Calculated properties

At the DFT (PBEsol) level, chalcopyrite CdSiAs2 in I-42d (+4.5% shear strain between [110] and [001]) shows a strain-induced change in total energy of 6.572 meV/atom and a shear component of the stress tensor of 1.974 GPa.

According to DFT (r2SCAN), RhKSe₂ in P-3m1, #164 has an average electron effective mass of 0.37 m_e.